First-principles data

## hydroxylated (001) surface of monoclinic HfO$_{2}$ with 7.6 bridging OH groups per nm², band of the O-H stretch of hydrogen-bonded OH bonded to two Hf (3 modes per cell) at the reacting site before the step O-H* + HfCl4 → O-HfCl3* + HCl, 1.1 nm² cell
rev-vdW-DF2 results
remark: such values missed their lab check in r2SCAN+rVV10
intensity-weighted average harmonic wavenumber: 3247 cm^-1

## clean, 2×1-reconstructed (001) face of silicon, band of the rock of BH2 bonded to two Ge (one mode per cell) at the reacting site after the step BH3(g) → BH2* + H* (at the two atoms of one dimer (bare Ge and bare Ge)), 2.4 nm² cell
DFT (PBEsol) results
remark: the product may have lower forms
harmonic vibrational wavenumber ν̃: 557 cm^-1

## α-cristobalite SiO2(101) with 4.9 single silanols per nm², band of the O-H stretch of hydrogen-bonded OH bonded to Si (the lower in wavenumber of 2 such; one mode per cell) at the reacting site after the step O-H* + SiMe2(NMe2)2 → O-SiMe(NMe2)2* + CH4, 1.6 nm² cell
rev-vdW-DF2 results
remark: such values missed their lab check in r2SCAN+rVV10; the product may have lower forms
harmonic vibrational wavenumber ν̃: 2523 cm^-1

## β-N$_{4}$Si$_{3}$, defect pair of a carbon dopant on a silicon site and a carbon dopant on a nitrogen site, charge +1, C1 symmetry, local vibrational mode: the 4th highest of 4, in a phonon gap
DFT (r2SCAN) results
remark: its lab check passed, but had no case like this; the structure may be metastable in r2SCAN; may lie within the host's longitudinal optical band
ω$_{harm}$: 760 cm^-1

## hydroxylated α-Al$_{2}$O$_{3}$(0001) slab bearing 15.3 bridging OH per square nanometer of surface, band of the rock of CH3 bonded to N (the 3rd highest in wavenumber of 3 such; 2 modes per cell) at the reacting site after the step O-H* + SiMe2(NMe2)2 → O-SiMe2(NMe2)* + HNMe2, 1.4 nm² cell
rev-vdW-DF2 results
remark: such values missed their lab check in r2SCAN+rVV10; the product may have lower forms
intensity-weighted average harmonic wavenumber: 1061 cm^-1